Simulation summary

Compound, Symmetry, Case, Theory, Remark, Result
gaseous GeH3Me, -, name: methylgermane, binary-encounter-Bethe (BEB) theory on Hartree-Fock orbitals with an ωB97M-V threshold, not checked against measurements, total ionization cross section at an incident electron energy of 100 eV 7.12 Å²; total ionization cross section at an incident electron energy of 200 eV 5.38 Å²; total ionization cross section at an incident electron energy of 500 eV 3.03 Å²; total ionization cross section at an incident electron energy of 1000 eV 1.80 Å²
beta-Si3N4, P63/m, "P on Si's site next to interstitial O, charge -1, Cs symmetry, further mode above the host's phonon bands: the only one, largest on an N with 2 Si as neighbours", DFT-r2SCAN, -, harmonic wavenumber ν̃ 1217 1/cm
orthorhombic GeAsSe, Pnna, Sb dopant on a Se site, DD-RSH-CAM, this method missed its lab check on levels, "E_ZPL (hole capture, initial charge -1) 1.48 eV; Franck-Condon shift d_FC for capture of a hole by a center of charge -1 0.14 eV; avg. phonon energy (h⁺ capture at q = -1) 24 meV; lower-bound Huang-Rhys factor for capture of a hole by the defect with charge -1 5.9; classical barrier ΔE_b for non-radiative hole capture in the -1 charge state 3.09 eV; PL band maximum ħω_max for radiative capture of a VBM hole in charge state -1 1.33 eV"
V_N at a (21-30) 180° domain wall in wurtzite AlN, -, "IDB* with kinks every 2½ cells, wall stepping by motion of these kinks, +2% biaxial strain perpendicular to the polar axis, charge state +1, one defect per 82 Å² of wall area", LDA on r²SCAN+rVV10 geometries, "not checked against measurements; uncorrected for its images' field, which can attract the wall", defect–domain-wall binding energy (positive = attractive) 0.179 eV; absolute energy difference between the two domains 0.000 eV
amorphous In-Ga-Zn oxide (In:Ga:Zn = 4:2:3), -, "O atom (bonded to 2 In, 1 Ga and 1 Zn; 3.28 Å from the defect) at interstitial H (charge -1; as a hydroxyl; nearest metals In at 2.3 Å, Zn at 2.5 Å, In at 2.6 Å, Zn at 2.8 Å and In at 2.9 Å)", DFT-r2SCAN, "not checked against measurements; a learned potential made the glass; metals trap two of the electrons, and in HSE06 such forms are almost never as stable as charge +1; includes a lasting rearrangement of the glass; without the cell's charged background, about 0.2 eV higher per unit of positive charge; with the core hole its sign may differ", initial-state chemical shift of the O 1s binding energy from its mean in the defect-free film 0.44 eV; initial-state oxygen 1s core-electron binding energy minus that of the same atom without the defect 0.38 eV
the intermediate in the aqueous cleavage of the Si-Si bond of Si(SiH3)(PH2)(OH)-SiH3 (a cluster model of silicon with phosphorus) by HF, -, "3 further explicit waters, etchant at 1 mol/L, associative path; at this point: adduct", B3LYP-D4/C-PCM, -, Si-Si bond distance (bond to the leaving group) 2.356 Å; new Si–F bond length 1.797 Å; angle θ between the newly formed bond and the bond to the leaving group (LG) 92 deg
tantalum film strained to the in-plane lattice constant of bare cubic TaN(100), -, -, rev-vdW-DF2, "the same calculation in r2SCAN+rVV10 missed its lab check on wetting; a layer relaxed to another structure in this method; a soft, vacancy-free slab, unlike the real crystal; the slab's layers can slide, which moves energies by 0.2 eV", "layer 3 addition energy per atom, relative to the equilibrium bulk metal -0.08 eV"
thermal rhodium ALD on Rh(111) (pulse sequence: CpRh(CH2=CHCH=CH2) → O₂ → H₂), -, "doses: 10 Pa for 2 s then 100 Pa for 10 s then 100 Pa for 10 s, with 5 s purges", a mean-field microkinetic model on RPBE//rev-vdW-DF2 (worse than guessing on published processes), "this model missed its lab check; the precursor already loosens a ligand as it lands; the model has no sink for the precursor's carbon, so any that stays limits growth; etching; that may be false, as this functional puts deposition too far uphill; the outcome rests on a by-product's vapour pressure, which is very unsure; etching may be this functional's error", net Rh GPC at 400 °C -0.62 atoms/nm²
Si₃₆N₂₂C₂₈H₅₄ model of a-SiCN:H at 39 at% H, -, "reaction Si-H + HF → Si-F + H2 of one molecule with one Si-H bond, one site selected for low TS energy, d(Si–H) = 1.49 Å, attacked Si with 1 H, 2 N and 1 C neighbors, leaving H with 1 Si", rev-vdW-DF2 on r²SCAN+rVV10 geometries, "barely checked against measurements; the glass is a bond-switching model; other bonds change too; probably about 0.2 eV too low, to judge by coupled cluster on molecules; the highest of 2 saddles", E(TS) − E(free molecule) − E(empty glass) 0.50 eV; activation energy relative to the molecule's lowest-energy state next to the bond 0.87 eV
transition state of the gas-phase silylation Ru(CH3)Cp(CO)2 + SiH4 → Ru(SiH3)(CH3)(CO)2 + CpH, -, on the singlet potential energy surface, ωB97X-D3(BJ), -, length of the breaking Ru–C bond 2.27 Å; Mayer bond order of the breaking Ru–C bond 1.17; length of the breaking H–Si bond 2.39 Å; Mayer bond order of the breaking H–Si bond 0.07; length of the developing ruthenium–silicon bond 2.37 Å; Mayer bond order of the forming Ru-Si bond 0.90
cyclic CH(SiH)CHCHCHCH adsorbed on the Si-terminated (10-11) surface of hexagonal MoSi₂, -, -, optB88-vdW//rev-vdW-DF2, the same calculation in rev-vdW-DF2 missed its lab check, "formation energy (gas-phase references: SiH₄, CH₄, H₂) 4.33 eV"
amorphous In-Ga-Zn oxide (In:Ga:Zn = 2:2:1), -, "Ga atom (neighbours O at 1.80, 1.90, 1.90, 1.97 and 2.00 Å; nearest metal Ga at 2.87 Å; 2.33 Å from the defect) at interstitial H (charge +1; as a hydroxyl; nearest metals Ga at 2.3 Å, Ga at 2.5 Å, Ga at 2.5 Å, In at 2.6 Å and Zn at 3.0 Å)", LAK ΔSCF on r²SCAN geometries, "not checked against measurements; a learned potential made the glass; without the cell's charged background, about 0.2 eV higher per unit of positive charge", core-electron binding energy shift ΔCEBE of Ga 2p from the Ga mean in the defect-free film 0.18 eV
beta-Ga₂O₃, C2/m, "N dopant on an O site, threefold-coordinated O site with two tetrahedral Ga neighbors, neutral charge state with 1 unpaired electron", DFT-PBEsol, -, d_N–Ga (2 nearest Ga) 1.87 Å; N–Ga bond-stretching force constant (2 nearest Ga neighbours) 13.2 eV/Å²; separation between nitrogen and its 3rd closest neighbouring gallium atom 1.94 Å; N–Ga bond-stretching force constant k (3rd closest Ga atom) 9.0 eV/Å²
gas-phase dissociative electron attachment e⁻ + SiCpF3 → SiCpF2⁻ (rearranged) + F, -, -, ωB97M-V//ωB97X-D3(BJ), not checked against measurements, thermochemical onset at 0 K 4.63 eV
AlH₂F adsorbed on the Al/Co termination of CoAl(110), -, -, detailed balance with unit sticking on optB88-vdW//rev-vdW-DF2, the same calculation in rev-vdW-DF2 missed its lab check on binding energies, common logarithm of the desorption rate coefficient k_des in s⁻¹ at 200 °C -18.0; common logarithm of the desorption rate coefficient k_des in s⁻¹ at 300 °C -12.1; common logarithm of the desorption rate coefficient k_des in s⁻¹ at 400 °C -8.0
Si(001)-(2×1) slab with the remaining surface sites passivated by hydrogen, -, "band of the Si-C stretch of CH3 bonded to Si (mixed with the wag of SiH2 bonded to C and Ge; one mode per cell) at the reacting site after the step SiH3CH3(g) → SiH2CH3* + H* (at the two atoms of one dimer (bare Ge and bare Ge)), supercell cross-section 2.4 nm²", rev-vdW-DF2, the product may have lower forms, average bond length for the stretching mode 1.882 Å
amorphous InGaZnO4 (cooled at 3 K/ps), -, "O atom (bonded to 1 In, 1 Ga and 2 Zn at 1.81 to 2.19 Å), defect-free, quenched sample 8", DFT-r2SCAN, "such values missed their lab check; a learned potential made the glass; the sign means little, as η is near 1", ¹⁷O quadrupolar coupling constant C_Q 2.66 MHz; EFG asymmetry parameter η 0.99
gas-phase reaction RuI3 → RuI2 + I, -, -, a collision-limit estimate on r²SCAN-D4//PBE0-D3(BJ) with Lindemann falloff, not checked against measurements; spin-orbit coupling is treated only roughly, upper-limit log10 k (k in s⁻¹) at 300 °C with 100 Pa of N₂ as bath gas -4.9
gaseous C9H27ClSi4 (SMILES C[Si](C)(C)[Si](Cl)([Si](C)(C)C)[Si](C)(C)C), -, "from the crystal with space group Pa-3, 8 formula units per primitive cell", rev-vdW-DF2, -, total dipole moment 2.21 D; Si-Cl bond length (avg.) 2.132 Å; Si-C bond length (avg.) 1.888 Å; mean Si-Si bond length 2.358 Å
the gas-phase reaction Ru(CO)4(PEt3) → Ru(CO)4 + PEt3, -, -, a collision-limit estimate on ωB97M(2)//PBE0-D3(BJ), not checked against measurements, "log10 k_∞ (s⁻¹), upper bound, 200 °C -3.2; log10 k_∞ (s⁻¹), upper bound, 300 °C 0.8; log10 k_∞ (s⁻¹), upper bound, 400 °C 3.6"
Si₄O₅N₂ (amorphous), -, "one N2 molecule, at one cell's bottleneck, in a ring of 7 Si, 3 N and 4 O atoms, centred 2.13 Å from the nearest atom of the undisturbed glass, closest contact N to O 2.53 Å, at the transition state", r²SCAN+rVV10, a learned potential made the glass, "ω_harm of the guest (highest mode, fixed host) 2450 1/cm; 2nd highest harmonic frequency of the guest (host atoms fixed) 320 1/cm; ω_harm of the guest (3rd highest mode, fixed host) 310 1/cm; 4th highest harmonic eigenfrequency of the guest with the glass immobilised 220 1/cm; 5th highest harmonic eigenfrequency of the guest with the glass immobilised 190 1/cm"
M-phase (P21/c) HfO₂ (011) film with 7 layers of metal ions and vacuum on both sides, -, uncovered surfaces, r²SCAN+rVV10, not checked against measurements, "effective coordination number CN_eff for cation plane 1, starting from the termination with the higher vacuum level 4.6; effective coordination number CN_eff for cation plane 2, starting from the termination with the higher vacuum level 6.2; effective coordination number CN_eff for cation plane 3, starting from the termination with the higher vacuum level 6.8; effective coordination number CN_eff for cation plane 4, starting from the termination with the higher vacuum level 6.7; effective coordination number CN_eff for cation plane 5, starting from the termination with the higher vacuum level 6.8; effective coordination number CN_eff for cation plane 6, starting from the termination with the higher vacuum level 6.4"
(100)-oriented TiO₂/SiO₂ superlattice in the rutile structure, -, "P2/m phase, 3/1 stacking of cation planes, no applied stress, in the undistorted rutile frame", DFT (LDA), the same calculation in r2SCAN+rVV10 missed its lab check; undoped rutile TiO2 comes out much too soft, soft-mode frequency ω_s in the a direction 198 1/cm; soft-mode frequency (E ∥ b) 198 1/cm; soft-mode frequency along the c axis 145 1/cm; soft-mode fraction of the ionic dielectric constant along a 0.19; relative contribution of the soft mode to the lattice dielectric constant along b 0.48; relative contribution of the soft mode to the lattice dielectric constant along c 0.73
breaking of the silicon-silicon bond in Si(SiH₃)₂(OH)-SiH₃ (a molecular model of silicon) by the HF₂⁻ ion in water, -, "associative attack at 1 molar etchant, with 3 more water molecules included explicitly", ωB97M-V/SMD//B3LYP-D4, this method missed its lab check, "electronic energy of the reactant complex relative to the isolated reactants -36.5 kJ mol⁻¹; electronic energy of the first transition state (Si-F bond formation) relative to the separated reactants -8.2 kJ mol⁻¹; electronic energy of INT1 (adduct) relative to the isolated reactants -22.6 kJ mol⁻¹; electronic energy of the post-cleavage intermediate Int2 (new ligand on the central atom) relative to the separated-reactant asymptote 6.9 kJ mol⁻¹; third transition-state electronic energy for 2 hydrogen transfers, referenced to infinitely separated reactants 15.7 kJ mol⁻¹; E_el(product complex) − E_el(separated reactants) -152.4 kJ mol⁻¹"
cubic Ta, Im-3m, Pb_Ta at the unstable stacking fault along the 1/2[1-11] slip path on (110), PBEsol on r²SCAN geometries, not checked against measurements, segregation energy at the site closest to the fault plane (negative = bound) -0.043 eV
4H-SiC, -, "Cu dopant on a Si site, 4H polytype, charge +1, spin 1, on the hexagonal site of Si, about C1 symmetry, nucleus: Cu with 4 C at 2.00 to 2.02 Å, part of the defect, 2.01 Å from the atom with the most spin", DFT-HSE06, "transition-metal guests' couplings missed their lab check; the orbital term is left out, and may be large", ⁶³Cu anisotropic hyperfine constant b (A∥ = a + 2b) -45.9 MHz
a free-standing (100) film of 8 cation layers cut from anatase (I41/amd) TiO2, -, "2×1 cell, with 4 HF taken up on each face per 72 Å² cell", one-shot HSE06 on r²SCAN+rVV10 orbitals and geometries, this method missed its lab check; sensitive to the arrangement of H; the k-mesh can miss a band edge, bulk-referenced ionization potential (average of the two surfaces) 8.73 eV
the gas-phase dissociative ionization e⁻ + WSF → WS⁺ + F + 2 e⁻, -, -, ωB97M-V//ωB97X-D3(BJ), not checked against measurements, thermochemical onset at 0 K 13.59 eV
α-cristobalite SiO2(101) with 4.9 single silanols per nm², -, "surface O atom (bonded to H, and to Ge of the adsorbate; accepting an H bond from O, donating an H bond to O; 1.4 Å above the adsorbate-free surface's top heavy atom) beside reacted GeF4 (split into F3GeHO (with OH from the slab, with no bond to the surface) and F (on Si)), coverage 0.61 per nm²", r²SCAN+rVV10, other products may be lower, O-H bond distance 0.98 Å; O(surface)-Ge(adsorbate) bond distance 1.73 Å; r(H···O) as hydrogen-bond donor 1.79 Å; d(H···A) of the H-bond accepted from O 1.85 Å
Mo(110)/a-Al₂O₃/Mo(110) stack with 6.2 extra O atoms per nm², -, "O vacancy (1.2 Å outside the electrode's outer plane; nearest its centre are Al at 1.6 Å, Mo at 1.9 Å and Mo at 2.0 Å) in a stack", PBEsol on r²SCAN geometries, "atoms' shifts narrowly missed their lab check; one small model of the interface; the stack has a lower, rebuilt form", "defect-induced initial-state Al 2p CLS of a single atom at 1.6 Å from the centre of the defect 0.05 eV; defect-induced initial-state Mo 3d CLS of a single atom at 1.9 Å from the centre of the defect -0.16 eV; defect-induced initial-state Mo 3d CLS of a single atom at 2.0 Å from the centre of the defect -0.33 eV; defect-induced initial-state Mo 3d CLS of a single atom at 2.3 Å from the centre of the defect -0.15 eV; initial-state O 1s BE shift due to the defect for the atom with the 3rd highest of 3 distinct values 2.7 Å from its center 0.01 eV; initial-state O 1s binding-energy shift caused by the defect (mean over 2 atoms 2.7 Å from the defect's centre, the 2nd highest in value of 3 sorts there) 0.17 eV"
amorphous oxide with a metal composition of In:Ga:Zn = 3:1:2, -, "O atom (bonded to 2 In, 1 Ga and 1 Zn at 1.85 to 2.37 Å), quenched sample no. 5, free of defects", r²SCAN with semicore states, such values missed their lab check; a learned potential made the glass, ¹⁷O quadrupolar coupling constant C_Q -3.45 MHz
free-standing (111) slab of nonpolar orthorhombic (Pbcn) Hf₀.₅Zr₀.₅O₂ with 4 cation layers, -, "indexed with a = 4.9 Å, b = 5.7 Å, c = 5.2 Å, alternating Hf/Zr layers, no adsorbates", r²SCAN+rVV10, not checked against measurements; it may have no barrier to the lower form; only metastable, "distance between cation planes 1 and 2, counting from the side with the higher vacuum potential 3.032 Å; distance between cation planes 2 and 3, counting from the side with the higher vacuum potential 3.046 Å; distance between cation planes 3 and 4, counting from the side with the higher vacuum potential 3.028 Å"